With PBEsol0, we obtain for trigonal SnMo2S2Se4 (space group P3m1) a computed smallest direct gap of 2.214 eV.